Ba₂NiFe₁₀Sn₂O₂₂ (P3̄m1, trigonal) by r2SCAN+U => effective mass of electrons in the (001) plane 2.6 m_e
Ag3Mg(AsO4)2 (P1) by r2SCAN => energy separation between the spin-up and spin-down valence band maxima 0.03 eV, opposite-spin CBM relative to the overall CBM 1.42 eV